Q: What does ωB97M-V//ωB97X-D3(BJ) give for the gas-phase protolysis Zn(C2H5)2 + HCOOH → Zn(C2H5)(HCOO) + C2H6?
A: The Eckart transmission coefficient for the highest-energy transition state at 100 °C is 1, the Eckart transmission coefficient for the highest-energy transition state at 200 °C is 1, the Eckart transmission coefficient for the highest-energy transition state at 300 °C is 1 and the Eckart transmission coefficient for the highest-energy transition state at 400 °C is 1.

Task: estimate the HSE06 on r2SCAN+rVV10 geometries result for wurtzite AlN with Yb on 25% of the cation sites (stress-free, one quasi-random Al36Yb12N48 cell) (remark: this method missed its lab check; 4f levels left out).
Answer: calculated band gap (counting any defect levels) 4.4 eV

Q: What does r2SCAN give for a Zn atom (bonded to 4 O; 3.97 Å from the defect) at interstitial H (charge -1; as H on metal; nearest metals Zn at 1.7 Å, In at 1.9 Å, Zn at 2.9 Å, In at 2.9 Å and In at 3.4 Å) in low-density amorphous structure of InGaZnO$_{4}$ at 5.53 grams per cubic centimetre (remark: such values missed their lab check; a learned potential made the glass; usually not the lowest form at this charge)?
A: The ⁶⁷Zn NQCC (C_Q) is -21.9 MHz and the EFG asymmetry parameter η is 0.80.

Q: What does binary-encounter-Bethe (BEB) theory on Hartree-Fock orbitals with an ωB97M-V threshold give for gaseous SnCl3(NEt2) (name: trichloro(diethylamido)tin) (remark: not checked against measurements)?
A: The total cross section for ionization by electron impact at 70 eV is 24.2 Å², the total cross section for ionization by electron impact at 100 eV is 23.5 Å², the total cross section for ionization by electron impact at 200 eV is 18.5 Å², the total cross section for ionization by electron impact at 500 eV is 10.7 Å² and the total cross section for ionization by electron impact at 1000 eV is 6.47 Å².

Task: estimate the RPBE//r2SCAN+rVV10 result for the etch step *AlCl + *Cl → AlCl2(g) (the Al is an adatom, and takes Cl from the terrace) on (110) NiAl with 6.5 Cl nm⁻² on its terrace (0.92 nm² cell) (remark: not checked against measurements).
Answer: forward activation energy 0.02 eV and reverse barrier from the adsorbed products 0.33 eV

Task: estimate the transition-state theory on r2SCAN+rVV10 result for the reaction Al-O + H2O → Al-OH + H-O of one molecule with one Al-O bond in amorphous Al2SiO5 (at one 1.81 Å bond picked as typical, with the attacked Al bonded to 4 O, and the leaving O to 3 Al at angles of 110° and 115° to the bond) (remark: not checked against measurements; a learned potential made the glass; other bonds change too; may be several orders of magnitude too high; the search is unsure in glasses with a metal; includes the molecule's move from another atom, where it may react more easily; the attacked bond doesn't fully break; no tunnelling or back reaction).
Answer: log10(k/s⁻¹) at 25 °C, with the molecule already next to the bond -22.0

Q: What does r2SCAN+rVV10 give for ZrO$_{2}$:(La,W) in the polar Pca2₁ phase, on 6.25% and 3.12% of cation sites respectively (stress-free, one quasi-random Zr29La2WO64 cell, single domain, axis 1 the long one and 3 along the polarization as counted from fluorite) (remark: not checked against measurements)?
A: The piezoelectric constant e$_{33}$ is -1.99 C/m², the piezoelectric constant e$_{31}$ is -2.24 C/m², the piezoelectric constant e$_{32}$ is -1.99 C/m², the piezoelectric constant e$_{15}$ is -0.30 C/m² and the piezoelectric constant e$_{24}$ is 0.71 C/m².

Q: What does r2SCAN+rVV10//rev-vdW-DF2 give for the reaction cyclo[CH(O)CHCH2CH2CHCH]* → cyclo[CH(O)CHCH2CHCHCH]* + H* on Rh(211) (remark: not checked against measurements; the slab's lower magnetic state isn't used)?
A: The reaction energy with each species adsorbed separately is -0.61 eV.

Task: estimate the r2SCAN+rVV10//rev-vdW-DF2 result for the reaction Ru(EtCp)2(g) + 37/3 O3(g) → Ru(s) + 14 CO2(g) + 9 H2O(g) (remark: this method missed its lab check, putting depositions too far uphill).
Answer: E$_{elec}$(products) − E$_{elec}$(reactants) -97.48 eV, free energy of reaction, ΔG$_{r}$, at 200 °C and a partial pressure of 1 bar for each gas -103.47 eV, free energy of reaction, ΔG$_{r}$, at 300 °C and a partial pressure of 1 bar for each gas -104.82 eV and free energy of reaction, ΔG$_{r}$, at 400 °C and a partial pressure of 1 bar for each gas -106.15 eV

Task: estimate the ωB97M-V//ωB97X-D3(BJ) result for the gas-phase release of a singly charged fluorine cation from InHFCl⁺ to form InHCl (remark: not checked against measurements).
Answer: energy change on dissociation at 0 K 11.27 eV

Task: estimate the r2SCAN ΔSCF result for a Be$_{\mathrm{Ga}}$ center in monoclinic Ga$_{2}$O$_{3}$ (charge -1, on the Ga site with 4 O at 1.84 to 1.87 Å, atom: Ga with 4 O at 1.83 to 1.87 Å, 2.9 Å from the defect) (remark: such values missed their lab check, which had only other elements).
Answer: ΔE$_{B}$(Ga 2p) relative to the same site in the perfect lattice -0.41 eV, ΔE$_{B}$(Ga 2p) relative to the perfect-crystal Ga site average -0.37 eV, Ga 2p initial-state CLS vs. the equivalent site in defect-free bulk -0.43 eV and final-state contribution to the Ga 2p core-level shift relative to the same site in the perfect crystal 0.02 eV

Task: estimate the harmonic transition-state theory on RPBE//rev-vdW-DF2 result for the reaction C2H2* → CHC* + H* on Al-terminated Al3Ti(110).
Answer: log10 k$_{fwd}$ (s⁻¹) at 200 °C 4.9, log10 k$_{fwd}$ (s⁻¹) at 300 °C 6.4, log10 k$_{fwd}$ (s⁻¹) at 400 °C 7.5, log10 of the reverse rate constant in s⁻¹ at 300 °C, per site at unit coverages 11.1 and log10 of the reaction probability per gas-surface collision at 300 °C 0.0

Q: What does transition-state theory on PBE0-D3(BJ) on r2SCAN+rVV10 geometries give for one Ne atom in non-crystalline Al$_{2}$O$_{3}$ (remark: not checked against measurements; a learned potential made the glass; uncertain by an order of magnitude or more; a real film may be far more permeable)?
A: The common logarithm of the infinite-dilution permeability in mol m⁻¹ s⁻¹ Pa⁻¹ at T = 25 °C (median of 5 supercells) is -64.4, the common logarithm of the infinite-dilution permeability in mol m⁻¹ s⁻¹ Pa⁻¹ at T = 200 °C (median of 5 supercells) is -45.7 and the common logarithm of the infinite-dilution permeability in mol m⁻¹ s⁻¹ Pa⁻¹ at T = 400 °C (median of 5 supercells) is -36.3.

Q: What does rev-vdW-DF2//r2SCAN+rVV10 give for the reaction O-[C3H9Si]* + AlCl3 → O-AlCl2* + [C3H9Si]Cl at a full inhibitor layer of (dimethylamino)trimethylsilane (bound by SiMe3(NMe2) + H* → SiC3H9* + C2H7N; 0.7 per nm²) on methylated amorphous SiO$_{2}$ as a model for SiOCH, with 2.8 Si–CH$_{3}$ nm⁻² and 1.4 OH nm⁻² (1.45 nm² cell) (remark: not checked against measurements; one patch of a glass that a learned potential made; the slab may have a lower form)?
A: The transition-state energy relative to the separated reactants is 0.21 eV, the E$_{a}$ from the adsorbed state is 1.25 eV, the energy change of reaction from isolated reactants to adsorbed products is -0.97 eV and the ΔE$_{rxn}$ (separated reactants → separated products) is 0.05 eV.

Q: What does HSE06 give for a Cr$_{\mathrm{Hf}}$ center in monoclinic HfO$_{2}$ (charge +2, spin 1, about C1 symmetry, nucleus: O with 3 Hf at 2.15 to 2.20 Å and 1 O at 2.38 Å, 2.96 Å from the atom with the most spin) (remark: a lower, rearranged state exists)?
A: The ¹⁷O A-tensor eigenvalue of smallest magnitude is 35.1 MHz, the principal component of A(¹⁷O) with the second-largest magnitude is 35.4 MHz, the ¹⁷O HFC principal value A$_{ii}$ (greatest in magnitude) is -148 MHz and the core-polarization contribution to the ¹⁷O isotropic hyperfine coupling constant is 51.9 MHz.

Q: What does ωB97M-V//ωB97X-D3(BJ) give for the MoFCl⁺ + Cl dissociation pathway of isolated MoFCl$_{2}$⁺ (remark: not checked against measurements)?
A: The energy change on dissociation at 0 K is 3.62 eV.

Q: What does transition-state theory on ωB97M-V//r2SCAN+rVV10 give for the reaction Ru(tmm)(CO)3 → Ru(tmm)(CO)2* + CO (Ru(tmm)(CO)3 = tricarbonyl(trimethylenemethane)ruthenium) at a full inhibitor layer of (dimethylamino)trimethylsilane (bound by SiMe3(NMe2) + H* → SiC3H9* + C2H7N; 3.0 per nm²) on hydroxylated monoclinic ZrO2(-111), with 4.5 bridging OH per nm² (1.33 nm² cell, gas at 10 Pa) (remark: not checked against measurements; from a constrained structure, not a true saddle; the final products' energy is unknown; with estimated vibrations)?
A: The log10 of net reaction events per site per second at 150 °C, disregarding competing reactions is -39.5, the log10 of net reaction events per site per second at 250 °C, disregarding competing reactions is -32.1 and the log10 of net reaction events per site per second at 350 °C, disregarding competing reactions is -27.0.

Task: estimate the PBEsol result for a single Al adatom on clean TiN(100) (unreacted with the surface) (remark: the same calculation in r2SCAN+rVV10 missed its lab check).
Answer: energy released on adsorbing a free atom from vacuum (positive if exothermic) 2.81 eV

Q: What does r2SCAN+rVV10 give for a surface Si atom (bonded to Si and 2 Ge, and to Mo of the adsorbate; 0.1 Å below the adsorbate-free surface's top heavy atom) beside the adsorbed product of the step Si-H* + MoO2Cl2 → Si-MoO2Cl* + HCl on (2×1)-reconstructed Si$_{0.5}$Ge$_{0.5}$(100) with each dimer atom capped by a single H (coverage 0.82 per nm²) (remark: one random arrangement of the alloy; the product may have lower forms)?
A: The d_Si-Si is 2.36 Å, the Si-Ge bond length (min) is 2.42 Å, the longest Si–Ge bond length is 2.45 Å and the length of the Si-Mo bond to the adsorbed species is 2.54 Å.

Q: What does harmonic transition-state theory on rev-vdW-DF2 give for the reaction chain-C6* → 2 CCC* on Co/Si-terminated CoSi(100) (chain-C6: a chain of bare carbon atoms) (remark: this method missed its lab check on barriers; the barrier may be far too high, as the path may not begin at the reactant's lowest pose)?
A: The log10 k$_{fwd}$ (s⁻¹) at 200 °C is -4.7, the log10 k$_{fwd}$ (s⁻¹) at 300 °C is -1.8, the log10 k$_{fwd}$ (s⁻¹) at 400 °C is 0.3 and the log10 of the reverse rate constant in s⁻¹ at 300 °C, per site at unit coverages is 0.8.

Q: What does harmonic transition-state theory on RPBE//rev-vdW-DF2 give for the reaction Mo((CH3)3CN)2(N(CH3)2)2* → Mo((CH3)3CN)2(CH3NCH2)(N(CH3)2)* + H* on Mo(110) precovered with 9.1 O per nm² (1.75 nm² cell) (remark: the layer rearranges into a higher form than its reference, and a lower one may exist; the barrier may be too high, as the path starts above the reactants' lowest state; may be too fast, as any rise to the separated fragments isn't counted; the reactant is unbound in this method, so this means little)?
A: The log10 k$_{fwd}$ (s⁻¹) at 200 °C is 9.3, the log10 k$_{fwd}$ (s⁻¹) at 300 °C is 9.9 and the log10 k$_{fwd}$ (s⁻¹) at 400 °C is 10.4.

Task: estimate the HSE06 result for interstitial oxygen in amorphous indium gallium zinc oxide (In:Ga:Zn = 1:2:1) (at a site where it rests at charge 0 as a peroxide ion, with O bonded to Zn at 2.04 Å, Zn at 2.04 Å, Zn at 2.05 Å, and O bonded to Ga at 2.01 Å, In at 2.20 Å, Fermi level at the conduction band minimum, against ½O2) (remark: a learned potential made the glass; not checked against measurements, and a related check on crystals missed; one site in one model; includes a lasting rearrangement of the glass).
Answer: formation energy of the defect in the -2 charge state -1.44 eV

Q: What does r2SCAN give for polar orthorhombic (Pca21) ZrO2 with Ga on 6.25% of the cation sites and F on 3.12% of the anion sites (stress-free, one quasi-random Zr30Ga2O62F2 cell) (remark: not checked against measurements)?
A: The orientationally averaged ε$_{∞}$ is 4.91.

Task: estimate the LAK on r2SCAN geometries result for an In atom (bonded to 5 O; 3.49 Å from the defect) at an O vacancy holding one H (charge -1; as H on metal; the missing O was bonded to 2 Ga and 1 Zn; nearest metals Ga at 1.7 Å, Ga at 1.9 Å, Zn at 2.4 Å, Ga at 2.6 Å and Ga at 3.7 Å) in amorphous In-Ga-Zn oxide (In:Ga:Zn = 2:1:1) (remark: such values missed their lab check, which had only other elements; a learned potential made the glass; the structure isn't a minimum in HSE06; metals trap two of the electrons, and in HSE06 such forms are almost never as stable as charge +1).
Answer: C_Q(¹¹⁵In) -331 MHz

Q: What does ωB97M-V//ωB97X-D3(BJ) give for the gas-phase dissociation TiCl2(NMe2)⁺ → TiCl(NMe2) + Cl⁺ (remark: not checked against measurements)?
A: The energy change on dissociation at 0 K is 10.08 eV.

Task: estimate the rev-vdW-DF2 result for substrate-free 1L 2H-MoS$_{2}$ containing an intralayer Si interstitial.
Answer: lowest-energy charge state for a mid-gap Fermi level 0.00 e

Task: estimate the r2SCAN + defect scattering theory result for B substituting for W in an off-center position in WSi$_{2}$ (I4/mmm) (remark: not checked against measurements; only the initial slope, as a whole at.% may add far less).
Answer: orientationally averaged specific residual resistivity (dilute limit) 115 μΩ cm per at.%, residual resistivity increase per at.% of defects along [100], dilute limit 124 μΩ cm per at.% and Δρ$_{0}$,c per at.% in the dilute limit 95.7 μΩ cm per at.%

Q: What does r2SCAN-D4/SMD//B3LYP-D4 with 12 explicit outer waters give for the aqueous equilibrium [Cu(NH3)2]⁺ + NH3 + H2O ⇌ [Cu(NH3)3(H2O)]⁺ (remark: the same calculation in ωB97M-V/SMD missed its lab check; the method's mean absolute error on like measurements is 1.9 log units)?
A: The log₁₀ K$_{bind}$ (25 °C) is 0.1.

Q: What does ωB97M-V/SMD//B3LYP-D4 give for the aqueous cleavage of the Ge-Ge bond of Ge(GeH3)(OH)2-GeH3 (a cluster model of germanium) by water (helped by NH3) (3 further explicit waters, etchant at 1 mol/L, associative path) (remark: this method missed its lab check; ωB97M-V's barriers for Ge and SiGe are far above those from measured etch rates)?
A: The free energy of activation ΔG$_{act}$ (25 °C, max. rise from reactants or any prior minimum) is 105.8 kJ/mol, the log₁₀(k$_{TST}$/s⁻¹) per bond (25 °C, [etchant] = 1 M) is -5.7 and the dilute-limit log k at 25 °C (k = second-order Eyring rate constant per bond in M⁻¹ s⁻¹) is -5.7.

Task: estimate the ωB97X-D3(BJ) result for gaseous Si(SH)3 (name: tris(sulfanyl)silicon).
Answer: Hirshfeld partial charge on silicon 0.17 e, Hirshfeld fragment charge per hydrosulfido ligand -0.06 e, Hirshfeld spin population ρ$_{spin}$(Si) 0.60 and Hirshfeld spin population on each sulfanyl ligand 0.13

Q: What does r2SCAN-D4//ωB97X-D3(BJ) give for the gas-phase ion-pair formation e⁻ + SiF2BrI → SiF2Br⁺ + I⁻ + e⁻ (remark: not checked against measurements)?
A: The thermodynamic threshold (T = 0 K) is 8.67 eV.

Task: estimate the a collision-limit estimate on ωB97M-V//PBE0-D3(BJ) with Lindemann falloff result for the gas-phase reaction MoCp2Cl2 → MoCp2Cl + Cl (remark: not checked against measurements).
Answer: log10 of the upper-bound first-order rate constant (s⁻¹) at 300 °C under 100 Pa of N$_{2}$ -7.8